DFT results

In_W in free-standing monolayer 2H-WSe₂ by HSE06 (remark: a charge is only barely stable) => most stable charge state for EF at midgap 0.00 e, q_max (stable charge states) 1 e, lower limit of the stable charge-state range -2 e
Co_W in free-standing monolayer 2H-WS₂ by HSE06 => most stable charge state for EF at midgap 0.00 e, q_max (stable charge states) 1 e, lower limit of the stable charge-state range -1 e
B-site germanium with a neighboring hydrogen adatom in a substrate-free single layer of h-BN by rev-vdW-DF2 => most stable charge state for EF at midgap 0.00 e
Sn_Mo in free-standing monolayer 2H-MoSe₂ by r2SCAN+rVV10 => most stable charge state for EF at midgap 0.00 e
CO-for-S substitution in a suspended 2H-MoS₂ monolayer by HSE06 => most stable charge state for EF at midgap 0.00 e, q_max (stable charge states) 0.00 e, lower limit of the stable charge-state range -1 e
P_Te in free-standing monolayer 2H-WTe₂ by r2SCAN+rVV10 => most stable charge state for EF at midgap -1 e
S_ad on free-standing ML 2H-MoTe₂ by HSE06 (remark: a charge is only barely stable) => most stable charge state for EF at midgap 0.00 e, q_max (stable charge states) 0.00 e, lower limit of the stable charge-state range -1 e
Ga on S's site in free-standing monolayer GaS by rev-vdW-DF2 => most stable charge state for EF at midgap 0.00 e
antimony atom replacing indium in a free-standing InSe monolayer by r2SCAN+rVV10 => most stable charge state for EF at midgap 0.00 e
vacancy of P beside a vacancy of P in the same plane in free-standing monolayer phosphorene by dielectric-dependent range-separated hybrid r2SCAN => most stable charge state for EF at midgap 0.00 e, q_max (stable charge states) 0.00 e, lower limit of the stable charge-state range -1 e
Co on Pd's site in free-standing monolayer PdSe2 (pentagonal) by r2SCAN+rVV10 => most stable charge state for EF at midgap 0.00 e